{"formula": "bare RuAl (110) substrate", "case": "surface Ru atom (bonded to 6 Al and 4 Ru, and to F of the adsorbate; level with the adsorbate-free surface's top heavy atom) beside intact adsorbed TiF4, surface concentration Γ = 1.00 nm⁻²", "xc": "PBEsol ΔSCF on r2SCAN+rVV10 geometries", "remark": "its lab check passed, but had no case like this", "core-level Ru 3d5/2 binding-energy shift (relative to the substrate's own line) [eV]": 0.04}